Calculations on TiV₂Mo (No. 216) with GGA-PBEsol yield a bulk modulus of 190 GPa.

Calculations on MnCo3Ga2 (Cmmm) with SevenNet-0 (machine-learned potential) yield a shear modulus (Hill average) of 58.86 GPa, a Young's modulus (Hill average) of 159.7 GPa, a Poisson's ratio (Hill average) of 0.357, a longitudinal speed of sound in a polycrystal of 5.509 km/s, a transverse speed of sound in a polycrystal of 2.598 km/s and an elastic Debye temperature of 382.6 K.

Calculations on Ti₂CrZn (No. 123) with LDA yield a calculated band gap of 0.00 eV.

With PET-MAD-S 1.6 (machine-learned potential), we obtain for ScZr₂Zn₃ (No. 123) an elastic constant C44 of 48.67 GPa, a Poisson's ratio (Hill average) of 0.369, a longitudinal speed of sound in a polycrystal of 4.482 km/s, a transverse speed of sound in a polycrystal of 2.044 km/s and an elastic Debye temperature of 259.8 K.

Calculations on the (100) surface plane of Mg₄RhCu (No. 97) (9.5 Å thick) with rMS-RPBEl (remark: doubtful: it includes the strain energy of another functional's geometry) yield a surface energy of 1.31 J/m2.

With r2SCAN+SOC, we obtain for Pb substituting for Mg in MgYPd2 (P4/mmm) (1 in 8) a density of states within about 0.4 eV of the Fermi level of 0.409 states/eV per atom.

Calculations on the neutral point defect Rh_Ir in NbIr₂Rh (No. 123) (32-atom supercell, elemental reference states) with PET-MAD-S 1.6 (machine-learned potential) yield a formation energy of 0.11 eV.

Calculations on the point defect Si_N (next to 2 Sc and 3 Y) in YSc₂N₃ (No. 63) (1 in every 18 substituted) with HSE yield a substitution energy of 6.42 eV.

Calculations on the point defect P_S (site 1 of 6) in TaW₂S₆ (No. 8) (1 in every 30 substituted) with rVV10 (remark: doubtful: the average over energy may be far from the value at the Fermi level itself, and can even change the other way) yield a density of states within about 0.4 eV of the Fermi level of 0.358 states/eV per atom.

Calculations on the (100) surface plane of Rh₃Pd (No. 139) (7.6 Å thick) with TASK yield a work function of 4.66 eV.

Calculations on Pb substituting for Ga (next to 12 Ga) in HfGa7 (Fm-3m) (1 in 28) with HSE (remark: doubtful: it includes the strain energy of another functional's geometry) yield a substitution energy of 0.78 eV.

With GGA-PBEsol, we obtain for the point defect Pd_Ru in LaRu₂Ga₂ (No. 139) (1 in every 10 substituted) a density of states within about 0.4 eV of the Fermi level of 0.680 states/eV per atom.

Calculations on W₂ReMo₂S₆Se₄ (No. 8) with rev-vdW-DF2 yield a volume of 18.9 Å³/atom.

With GGA-PBEsol, we obtain for CmCdO₂ (No. 123) (remark: doubtful) a density of states within about 0.4 eV of the Fermi level of 0.774 states/eV per atom and a spin polarisation near the Fermi level of -73.23 %.

With HSE, we obtain for a neutral Al vacancy in Ti4AlSnC2 (P-6m2) (32-atom cell) a density of states within about 0.4 eV of the Fermi level of 0.392 states/eV per atom.

With HSE, we obtain for Sc₂VAsO₈ (No. 119) a bulk modulus of 162 GPa.

Calculations on FePd₈ (No. 139) with GGA-PBEsol yield an elastic constant C13 of 175.5 GPa, an elastic constant C33 of 254.6 GPa, an elastic constant C44 of 105.8 GPa, a largest spin moment on one atom of 3.359 μB, a Poisson's ratio (Hill average) of 0.343 and a longitudinal speed of sound in a polycrystal of 5.041 km/s.

With HSE, we obtain for a neutral Ag-on-Mg antisite in CsMgAgSe2 (C2/m) (30-atom cell, from the pure elements) (remark: doubtful: it includes the strain energy of another functional's geometry) a formation energy of 3.47 eV.

Calculations on the point defect C_N in VNCl₄ (No. 2) (1 in every 6 substituted) with LC-ωPBE yield a calculated widest gap near the Fermi level of 7.434 eV, a calculated gap between filled and empty levels of 7.434 eV and a net spin moment of the cell of 1 μB.

Calculations on La₄SOSe₄ (No. 38) with GGA-PBEsol yield an onset of strong absorption (10 per μm) of 2.500 eV, a reflectance at 589 nm of 29.83 %, a refractive index at 589 nm of 3.374, an extinction coefficient at 589 nm of 0.317, a refractive index at 193 nm of 1.853 and an extinction coefficient at 193 nm of 2.043.

With HSE06+D3(BJ), we obtain for the point defect Ga_In (site 1 of 4) in ordered InSe₀.₅S₀.₅ (No. 186) (1 in every 24 substituted) a calculated widest gap near the Fermi level of 1.438 eV and a calculated gap between filled and empty levels of 1.438 eV.

Calculations on the (101̄1) surface plane of corundum-type divanadium trioxide (No. 167) (4.0 Å thick) with r²SCAN yield a mean distance to the nearest neighbour of 1.828 Å, a distance between the film's outermost nuclei of 3.945 Å and a shortest distance between two atoms of 1.791 Å.

Calculations on the neutral point defect Snᵢ in Pb₄SnSe₄Te (No. 8) (periodic cell with 30 atoms) with HSE yield a calculated gap between filled and empty levels of 0.073 eV.

With r²SCAN, we obtain for Ta₆RhSb (No. 115) a volume of 17.7 Å³/atom.